DFT results

Crystal	Symmetry	System	Functional	Average volume per atom [Å³ per atom]
Co4YMg	F-43m	-	mBEEF	14
Al5As4Sb	I-4m2	uniaxial [001] strain of +1%	r2SCAN	24
TlYSTe	R3m	-	PET-MAD-S 1.6 (machine-learned potential)	31
Cd7S4Se3	Imm2	-	SOGGA	26